First-principles data

Task: estimate the r2SCAN+rVV10 result for monoclinic ordered SnTe0.5S0.5 (No. 11).
Answer: magnetic moment per atom 0.00 Bohr magnetons per atom

Q: What does r2SCAN, from the optical spectrum give for triclinic Li3Nb4VO12 (No. 1)?
A: The Drude plasma frequency is 1.12 eV.

Task: estimate the r2SCAN+rVV10 result for the (001) surface plane of tetragonal Ta3Se (No. 129).
Answer: γ_surf 0.27 J/m^2

Q: What does PBEsol give for orthorhombic Zr3AuS (No. 63) (temperature: 300)?
A: The 4ph share of the total scattering rate of heat-carrying phonons in a PBEsol phonon BTE calculation at room temperature is 6.4 % and the phonon mean free path at 50% cumulative lattice thermal conductivity at room temperature (BTE, PBEsol) is 15.3 nm.

Q: What does r²SCAN give for trigonal Sc6Sn2O (No. 164) (remark: the magnetic order is undecided)?
A: The maximum local magnetic moment is 0.36 μB, the saturation magnetisation μ_0M_s is 0.32 T, the magnitude of the spin polarisation P at the Fermi energy is 1 % and the lowest energy among non-FM spin configurations, referenced to FM is 4 meV per magnetic atom.

Task: estimate the r²SCAN result for monoclinic Zr2NbC2 (No. 12).
Answer: lowest principal value of ρ_e-ph at room temperature from r2SCAN with any correction for spin-orbit interaction 32.48 μΩ-cm

Q: What does r2SCAN+rVV10 give for monoclinic CoPt3Bi8 (No. 10)?
A: The E_f is -0.16 eV atom⁻¹.

Q: What does r2SCAN+rVV10 give for trigonal Rb3LaSb2O6 (No. 164)?
A: The lattice thermal conductivity along the a axis at room temperature from the Boltzmann transport equation with r2SCAN is 1.95 W m-1 K-1, the lattice thermal cond. κ_latt ∥ b (T = 300 K, r2SCAN, Boltzmann eq.) is 1.95 W m-1 K-1, the κ_L along c at room temperature (r2SCAN-BTE) is 1.13 W m-1 K-1, the phonon mean free path at which the normalized cumulative κ_L reaches 0.5 (BTE with r2SCAN, T = 300 K) is 18.0 nm, the average LTC at room temperature excluding isotope scattering, from r2SCAN Boltzmann transport calculations is 1.68 W m-1 K-1 and the relative weight of four-phonon processes in the scattering of heat-conducting phonons at room temperature (r2SCAN Boltzmann transport) is 15.9 %.